Computed values

Crystal, Space group, Functional, Remark, Average vF [10⁵ m/s]
Zr3Cu, P4/mmm, HISS, doubtful, 3.095